Compound  Symmetry  System  Functional  Result
HfZrTiN3  No. 156  carbon atom occupying a nitrogen lattice site (next to 3 Hf and 3 Ti), 1/12 substitution  DFT (PBEsol)  lattice constant a 3.146 angstrom; lattice parameter c 7.644 angstrom; ⟨d⟩ from the doped site to its 6 NNs 2.185 angstrom; ΔV_atom/V_atom 0.613 %
ordered W0.25Mo0.75STe  No. 6  phosphorus atom occupying a sulfur lattice site (site 3 of 4), 12.5% P doping  PBE+D3(BJ)  lattice constant a 6.041 angstrom; b 3.315 angstrom; lattice parameter c 12.28 angstrom; ⟨d⟩ from the doped site to its 3 NNs 2.414 angstrom; ΔV_atom/V_atom -1.149 %
Zn  -  (0001) film, about 7 Å thick  DFT (PBE)  lattice constant a 2.633 angstrom; mean nearest-neighbor separation 2.633 angstrom; thickness d from the bottommost to the topmost atom 5.041 angstrom
WAlN2  No. 156  cobalt atom occupying an aluminum lattice site, 11.1% Co doping  DFT (PBEsol)  lattice constant a 2.978 angstrom; lattice parameter c 5.721 angstrom; ⟨d⟩ from the doped site to its 4 NNs 1.844 angstrom; ΔV_atom/V_atom -0.458 %
ordered Ga0.75Al0.25Sb  No. 160  silicon atom occupying a gallium lattice site (site 3 of 3), 8.33% Si doping  DFT (PBEsol)  lattice constant a 4.347 angstrom; lattice parameter c 42.42 angstrom; ⟨d⟩ from the doped site to its 4 NNs 2.642 angstrom; ΔV_atom/V_atom 0.604 %
FePd  P63/mmc  -  DFT (PBEsol)  lattice constant a 2.683 angstrom; lattice parameter c 8.503 angstrom; D_calc 10.16 g cm⁻³; mean nearest-neighbor separation 2.630 angstrom; shortest interatomic contact 2.630 angstrom
ordered LuHg0.5Cd0.5  No. 139  -  DFT (PBE)  lattice constant a 5.179 angstrom; lattice parameter c 7.338 angstrom; D_calc 11.19 g cm⁻³; mean nearest-neighbor separation 3.173 angstrom; average nearest-neighbor distance around Lu (CN = 8) 3.173 angstrom
SiSSe  No. 156  antimony atom occupying a silicon lattice site, 1/9 substitution  PBE+D3(BJ)  lattice constant a 3.418 angstrom; lattice parameter c 5.925 angstrom; ⟨d⟩ from the doped site to its 6 NNs 2.606 angstrom; ΔV_atom/V_atom 3.697 %
ordered Ga0.5Al0.5P  No. 156  -  DFT (PBEsol)  lattice constant a 3.848 angstrom; lattice parameter c 6.333 angstrom
Au3TaS2Te2  No. 35  ε_biaxial = -0.8%, strain plane (010) in the ordered-cell basis  DFT-LDA  lattice constant a 8.106 angstrom; b 8.749 angstrom; lattice parameter c 5.881 angstrom
SiC7  No. 111  (001) biaxial strain, ε∥ = -1%  DFT (PBE)  lattice constant a 3.773 angstrom; lattice parameter c 3.827 angstrom
InAlN2  P3m1  O substituting for N (next to 3 Al and 1 In), 1 in 18  r2SCAN meta-GGA  lattice constant a 3.308 angstrom; lattice parameter c 5.498 angstrom; ⟨d⟩ from the doped site to its 4 NNs 2.113 angstrom; ΔV_atom/V_atom 0.740 %
Be3Cd2Zn2Te7  No. 160  -  DFT (PBEsol)  lattice constant a 4.222 angstrom; lattice parameter c 73.59 angstrom
MgPd5P  No. 123  copper atom occupying a magnesium lattice site, 1/4 substitution  DFT (PBEsol)  lattice constant a 3.884 angstrom; lattice parameter c 6.806 angstrom; ⟨d⟩ from the doped site to its 12 NNs 2.745 angstrom; ΔV_atom/V_atom -0.914 %
ordered In0.75Ga0.25S  No. 156  chlorine atom occupying a sulfur lattice site (site 1 of 4), 6.25% Cl doping  PBE+D3(BJ)  lattice constant a 3.802 angstrom; lattice parameter c 16.10 angstrom; ⟨d⟩ from the doped site to its 3 NNs 2.718 angstrom; ΔV_atom/V_atom 0.445 %
OICl  R-3  N substituting for O, 1 in 12  DFT (PBEsol)  lattice constant a 15.42 angstrom; lattice parameter c 6.636 angstrom; mean separation between the doped site and its nearest neighbour (NN) 1.961 angstrom; ΔV_atom/V_atom -0.266 %